First-principles data

compound & system & method & result \\
\hline
second intermediate in the aqueous cleavage of the Si-Si bond of SiF3-Si(SiH3)3 (a cluster model of silicon) by water & 3 further explicit waters, in pure water, associative path; at this point: with the bond broken and a new group on the center & B3LYP-D4/C-PCM & interatomic distance r(Si-Si) for the bond to the departing group 3.984 Å; new Si–O bond length 1.594 Å; angle between the newly bound group and the leaving group at the reaction center 51 ° \\
the third transition state in the aqueous cleavage of the Si-Si bond of SiH2(OH)-SiH2OH (a cluster model of silicon) by F⁻ & 3 further explicit waters, etchant at 1 mol/L, associative path; at this point: H transfer & B3LYP-D4/C-PCM & interatomic distance r(Si-Si) for the bond to the departing group 4.107 Å; imag. freq. (abs. value) 679 cm-1 \\
second intermediate in the aqueous cleavage of the Si-Si bond of SiH2-SiH2 in the ring SiH2(SiH2)3 (a cluster model of amorphous silicon) by F⁻ & 3 further explicit waters, etchant at 1 mol/L, associative path; at this point: with the bond broken and a new group on the center & B3LYP-D4/C-PCM & interatomic distance r(Si-Si) for the bond to the departing group 4.387 Å; new Si–F bond length 1.681 Å; angle between the newly bound group and the leaving group at the reaction center 132 ° \\
second transition state in the aqueous cleavage of the Si-Si bond of SiH2(OH)-SiH2CH3 (a cluster model of carbon-doped silicon) by HF2⁻ & 3 further explicit waters, etchant at 1 mol/L, associative path; at this point: Si-Si breaks and 2 H transfers & B3LYP-D4/C-PCM & interatomic distance r(Si-Si) for the bond to the departing group 3.144 Å; imag. freq. (abs. value) 74 cm-1 \\
intermediate in the aqueous cleavage of the Si-Si bond of Si(OSiH3)2(SiH3)-SiH3 (a cluster model of silicon under its native oxide) by HF & 3 further explicit waters, etchant at 1 mol/L, associative path; at this point: adduct & B3LYP-D4/C-PCM & interatomic distance r(Si-Si) for the bond to the departing group 2.355 Å; new Si–F bond length 1.795 Å; angle between the newly bound group and the leaving group at the reaction center 87 ° \\
third transition state in the aqueous cleavage of the Si-Si bond of SiH(GeH3)(SiH3)-SiH3 (a cluster model of SiGe) by OH⁻ & 3 further explicit waters, etchant at 1 mol/L, associative path; at this point: H transfer & B3LYP-D4/C-PCM & interatomic distance r(Si-Si) for the bond to the departing group 4.023 Å; imag. freq. (abs. value) 835 cm-1 \\
first transition state in the aqueous cleavage of the Si-Si bond of SiH-Si under the dimer of a nine-atom cage cut from Si(100) and capped with H (a cluster model of silicon) by F⁻ & 3 further explicit waters, etchant at 1 mol/L, direct path with no adduct; at this point: Si-F forms and Si-Si breaks & B3LYP-D4/C-PCM & interatomic distance r(Si-Si) for the bond to the departing group 3.310 Å; imag. freq. (abs. value) 105 cm-1; r(Si–F, forming) 1.668 Å; angle between the forming bond and the leaving-group bond 75 ° \\
the fourth transition state in the aqueous cleavage of the Si-Si bond of SiH3-SiH3 (a cluster model of silicon) by water (helped by ethylenediamine) & 3 further explicit waters, etchant at 1 mol/L, associative path; at this point: 2 H transfers & B3LYP-D4/C-PCM & interatomic distance r(Si-Si) for the bond to the departing group 7.684 Å; imag. freq. (abs. value) 1357 cm-1 \\
first intermediate in the aqueous cleavage of the Si-Si bond of SiH2(OH)-SiF3 (a cluster model of silicon) by F⁻ & 3 further explicit waters, etchant at 1 mol/L, associative path; at this point: adduct & B3LYP-D4/C-PCM & interatomic distance r(Si-Si) for the bond to the departing group 2.574 Å; new Si–F bond length 1.715 Å; angle between the newly bound group and the leaving group at the reaction center 177 ° \\
the second transition state in the aqueous cleavage of the Si-Si bond of SiH2-SiH2 in the ring SiH2(SiH2)3 (a cluster model of amorphous silicon) by water & 3 further explicit waters, in pure water, direct path with no adduct; at this point: 2 H transfers & B3LYP-D4/C-PCM & interatomic distance r(Si-Si) for the bond to the departing group 4.933 Å; imag. freq. (abs. value) 515 cm-1 \\
the second transition state in the aqueous cleavage of the Si-Si bond of SiHF-Si on an edge of a ten-atom cage cut from silicon and capped with H, as on a (100) face (a cluster model of silicon) by HF2⁻ & 3 further explicit waters, etchant at 1 mol/L, associative path; at this point: Si-F forms, Si-Si breaks and 2 H transfers & B3LYP-D4/C-PCM & interatomic distance r(Si-Si) for the bond to the departing group 3.816 Å; imag. freq. (abs. value) 121 cm-1; r(Si–F, forming) 2.364 Å; angle between the forming bond and the leaving-group bond 92 ° \\
the first transition state in the aqueous oxidation of the Si-Si bond of Si(OSiH3)(SiH3)2-SiH3 (a cluster model of silicon under its native oxide) by HO2⁻ & 3 further explicit waters, etchant at 1 mol/L, multistep oxidation; at this point: Si-O forms & B3LYP-D4/C-PCM & interatomic distance r(Si-Si) for the bond to the departing group 2.338 Å; imag. freq. (abs. value) 69 cm-1 \\
the fourth transition state in the aqueous cleavage of the Si-Si bond of Si(OH)F2-SiH3 (a cluster model of silicon) by HF2⁻ & 3 further explicit waters, etchant at 1 mol/L, associative path; at this point: H transfer & B3LYP-D4/C-PCM & interatomic distance r(Si-Si) for the bond to the departing group 6.466 Å; imag. freq. (abs. value) 462 cm-1 \\
intermediate in the aqueous cleavage of the Si-Si bond of Si(SiH3)(PH2)(OH)-SiH3 (a cluster model of silicon with phosphorus) by water & 3 further explicit waters, in pure water, associative path; at this point: adduct & B3LYP-D4/C-PCM & interatomic distance r(Si-Si) for the bond to the departing group 2.512 Å \\
the intermediate in the aqueous oxidation of the Si-Si bond of Si(OH)3-SiH3 (a cluster model of silicon) by H2O2 with H3O⁺ & 3 further explicit waters, etchant at 1 mol/L, its parts already together, multistep oxidation; at this point: adduct & B3LYP-D4/C-PCM & interatomic distance r(Si-Si) for the bond to the departing group 2.349 Å \\
fourth transition state in the aqueous cleavage of the Si-Si bond of Si(OSiH3)3-SiH3 (a cluster model of silicon under its native oxide) by water & 3 further explicit waters, in pure water, associative path; at this point: 2 H transfers & B3LYP-D4/C-PCM & interatomic distance r(Si-Si) for the bond to the departing group 3.927 Å; imag. freq. (abs. value) 516 cm-1 \\
second intermediate in the aqueous cleavage of the Si-Si bond of Si(GeH3)(SiH3)(OH)-SiH3 (a cluster model of SiGe) by F⁻ & 3 further explicit waters, etchant at 1 mol/L, associative path; at this point: with the bond broken and a new group on the center & B3LYP-D4/C-PCM & interatomic distance r(Si-Si) for the bond to the departing group 4.121 Å; new Si–F bond length 1.646 Å; angle between the newly bound group and the leaving group at the reaction center 109 ° \\
the second transition state in the aqueous cleavage of the Si-Si bond of SiH(OH)-Si on an edge of a ten-atom cage cut from silicon and capped with H, as on a (100) face (a cluster model of silicon) by water & 3 further explicit waters, in pure water, direct path with no adduct; at this point: 2 H transfers & B3LYP-D4/C-PCM & interatomic distance r(Si-Si) for the bond to the departing group 4.163 Å; imag. freq. (abs. value) 1080 cm-1 \\
first transition state in the aqueous cleavage of the Si-Si bond of Si(SiH3)2F-SiH3 (a cluster model of silicon) by water & 3 further explicit waters, in pure water, associative path; at this point: Si-O forms and 2 H transfers & B3LYP-D4/C-PCM & interatomic distance r(Si-Si) for the bond to the departing group 2.351 Å; imag. freq. (abs. value) 375 cm-1; r(Si–O, forming) 1.881 Å; angle between the forming bond and the leaving-group bond 92 ° \\
first transition state in the aqueous cleavage of the Si-Si bond of SiH(GeH3)2-SiH3 (a cluster model of SiGe) by water & 3 further explicit waters, in pure water, direct path with no adduct; at this point: Si-O forms, Si-Si breaks and H transfer & B3LYP-D4/C-PCM & interatomic distance r(Si-Si) for the bond to the departing group 3.073 Å; imag. freq. (abs. value) 118 cm-1; r(Si–O, forming) 1.714 Å; angle between the forming bond and the leaving-group bond 80 ° \\
first transition state in the aqueous cleavage of the Si-Si bond of SiH2(OH)-Si(SiH3)3 (a cluster model of silicon) by HF2⁻ & 3 further explicit waters, etchant at 1 mol/L, associative path; at this point: Si-F forms and 2 H transfers & B3LYP-D4/C-PCM & interatomic distance r(Si-Si) for the bond to the departing group 2.353 Å; imag. freq. (abs. value) 70 cm-1; r(Si–F, forming) 2.200 Å; angle between the forming bond and the leaving-group bond 80 ° \\
second transition state in the aqueous oxidation of the Si-Si bond of Si(OH)-Si at a corner of a ten-atom cage cut from silicon and capped with H, as on a (111) face (a cluster model of silicon) by peracetic acid & 3 further explicit waters, etchant at 1 mol/L, multistep oxidation; at this point: Si-O forms, Si-Si breaks and O-O breaks & B3LYP-D4/C-PCM & interatomic distance r(Si-Si) for the bond to the departing group 2.433 Å; imag. freq. (abs. value) 390 cm-1 \\
the second intermediate in the aqueous cleavage of the Si-Si bond of Si(SiH3)(OH)F-SiH3 (a cluster model of silicon) by HF2⁻ & 3 further explicit waters, etchant at 1 mol/L, associative path; at this point: with the bond broken and a new group on the center & B3LYP-D4/C-PCM & interatomic distance r(Si-Si) for the bond to the departing group 4.931 Å \\
the transition state in the aqueous oxidation of the Si-Si bond of SiH(SiH3)2-SiH3 (a cluster model of silicon) by ClO⁻ & 3 further explicit waters, etchant at 1 mol/L, one-step oxidation; at this point: 2 Si-O bonds form, Si-Si breaks and O-Cl breaks & B3LYP-D4/C-PCM & interatomic distance r(Si-Si) for the bond to the departing group 2.436 Å; imag. freq. (abs. value) 318 cm-1; r(Si–O, forming) 2.702 Å; angle between the forming bond and the leaving-group bond 42 ° \\